DFT results

PBEsol predicts that rhombohedral K4SSe (space group R-3m) has a long-wavelength refractive index (mean over directions) of 1.808 and a birefringence (extraordinary less ordinary index) of -0.001.

B1WC predicts that rhombohedral Mg4Te7O (space group R3) (remark: doubtful: it includes the strain energy of another functional's geometry) has an energy of mixing from MgO2 and MgTe2 in the Pa-3 structure of 53.47 meV/atom.